r2SCAN+rVV10 run on AsBa4H5 (C2/m) finished: m*_DOS (electrons) = 1.5 mₑ, effective DOS Nc (T = 300 K) = 4.5e+19 cm⁻³, energy distance from the lowest conduction band to the next = 0.19 eV, hole mass = 1.9 mₑ, density-of-states mass md* for holes = 4.6 mₑ, VB effective density of states at 300 K = 2.5e+20 cm⁻³
r2SCAN+U run on InMoO4 (Cmmm) finished: m*_DOS (electrons) = 3.8 mₑ, effective DOS Nc (T = 300 K) = 1.8e+20 cm⁻³, energy offset of the next same-spin conduction band = 0.22 eV, exchange splitting between the conduction band minima of the two spin channels = 0.55 eV, hole mass = 1.4 mₑ, density-of-states mass md* for holes = 1.8 mₑ
r²SCAN run on AlAm2TaO6 (I4/m) finished: m*_DOS (electrons) = 1.7 mₑ, effective DOS Nc (T = 300 K) = 5.8e+19 cm⁻³, energy offset of the next same-spin conduction band = 0.00 eV, hole mass = 3.8 mₑ, density-of-states mass md* for holes = 14 mₑ, VB effective density of states at 300 K = 1.3e+21 cm⁻³
r²SCAN run on Bi2O9S2 (P-1) finished: m*_DOS (electrons) = 3.2 mₑ, effective DOS Nc (T = 300 K) = 1.5e+20 cm⁻³, energy distance from the lowest conduction band to the next = 0.23 eV, hole mass = 19 mₑ, density-of-states mass md* for holes = 10 mₑ, VB effective density of states at 300 K = 8.2e+20 cm⁻³
r2SCAN+rVV10 run on C14H18Fe (P-1) finished: m*_DOS (electrons) = 11 mₑ, effective DOS Nc (T = 300 K) = 8.9e+20 cm⁻³, energy offset of the next same-spin conduction band = 0.26 eV, exchange splitting between the conduction band minima of the two spin channels = 0.11 eV, density-of-states mass md* for holes = 12 mₑ, VB effective density of states at 300 K = 1e+21 cm⁻³
r²SCAN run on As3RbZn4 (R-3m) finished: m*_DOS (electrons) = 0.15 mₑ, effective DOS Nc (T = 300 K) = 1.4e+18 cm⁻³, energy distance from the lowest conduction band to the next = 0.77 eV, hole mass = 0.47 mₑ, density-of-states mass md* for holes = 1.0 mₑ, VB effective density of states at 300 K = 2.6e+19 cm⁻³
r2SCAN+rVV10 run on Ag2Rb2Se4Th (C2/m) finished: m*_DOS (electrons) = 0.79 mₑ, effective DOS Nc (T = 300 K) = 1.7e+19 cm⁻³, energy distance from the lowest conduction band to the next = 0.36 eV, hole mass = 0.93 mₑ, density-of-states mass md* for holes = 2.0 mₑ, VB effective density of states at 300 K = 7.2e+19 cm⁻³
r2SCAN+rVV10 run on Na2InPuBr6 (R3) finished: m*_DOS (electrons) = 17 mₑ, effective DOS Nc (T = 300 K) = 1.7e+21 cm⁻³, energy offset of the next same-spin conduction band = 0.01 eV, exchange splitting between the conduction band minima of the two spin channels = 1.69 eV, density-of-states mass md* for holes = 20 mₑ, VB effective density of states at 300 K = 2.2e+21 cm⁻³
r2SCAN+rVV10 run on ClPo (C2/m) finished: m*_DOS (electrons) = 0.63 mₑ, effective DOS Nc (T = 300 K) = 1.3e+19 cm⁻³, energy distance from the lowest conduction band to the next = 0.72 eV, hole mass = 1.2 mₑ, density-of-states mass md* for holes = 4.4 mₑ, VB effective density of states at 300 K = 2.3e+20 cm⁻³
r²SCAN run on As2O9Pb2Ti (P21/c) finished: m*_DOS (electrons) = 4.0 mₑ, effective DOS Nc (T = 300 K) = 2e+20 cm⁻³, energy distance from the lowest conduction band to the next = 0.00 eV, hole mass = 2.8 mₑ, density-of-states mass md* for holes = 4.3 mₑ, VB effective density of states at 300 K = 2.3e+20 cm⁻³
r2SCAN+U run on Fe2K2NpO6 (Cm) finished: m*_DOS (electrons) = 29 mₑ, effective DOS Nc (T = 300 K) = 3.9e+21 cm⁻³, energy offset of the next same-spin conduction band = 0.01 eV, hole mass = 46 mₑ, density-of-states mass md* for holes = 21 mₑ, VB effective density of states at 300 K = 2.4e+21 cm⁻³
r²SCAN run on MgO6Rh2Ru (R3) finished: m*_DOS (electrons) = 2.6 mₑ, effective DOS Nc (T = 300 K) = 1e+20 cm⁻³, energy offset of the next same-spin conduction band = 0.31 eV, exchange splitting between the conduction band minima of the two spin channels = 0.98 eV, hole mass = 4.8 mₑ, density-of-states mass md* for holes = 5.5 mₑ
r²SCAN run on LBO (lithium triborate) finished: m*_DOS (electrons) = 0.87 mₑ, effective DOS Nc (T = 300 K) = 2e+19 cm⁻³, energy distance from the lowest conduction band to the next = 0.57 eV, hole mass = 5.2 mₑ, density-of-states mass md* for holes = 5.6 mₑ, VB effective density of states at 300 K = 3.4e+20 cm⁻³
r2SCAN+rVV10 run on Ag2Cl8NbRb (P-1) finished: m*_DOS (electrons) = 1.5 mₑ, effective DOS Nc (T = 300 K) = 4.8e+19 cm⁻³, energy distance from the lowest conduction band to the next = 0.21 eV, hole mass = 1.9 mₑ, density-of-states mass md* for holes = 2.3 mₑ, VB effective density of states at 300 K = 8.6e+19 cm⁻³
r2SCAN+U run on Cs3F8NiRb3 (R-3m) finished: m*_DOS (electrons) = 0.50 mₑ, effective DOS Nc (T = 300 K) = 8.9e+18 cm⁻³, energy offset of the next same-spin conduction band = 1.23 eV, exchange splitting between the conduction band minima of the two spin channels = 0.03 eV, hole mass = 12 mₑ, density-of-states mass md* for holes = 15 mₑ
r2SCAN+rVV10 run on CdNa3SbSe4 (P21/c) finished: m*_DOS (electrons) = 0.96 mₑ, effective DOS Nc (T = 300 K) = 2.3e+19 cm⁻³, energy distance from the lowest conduction band to the next = 0.00 eV, hole mass = 1.7 mₑ, density-of-states mass md* for holes = 3.4 mₑ, VB effective density of states at 300 K = 1.6e+20 cm⁻³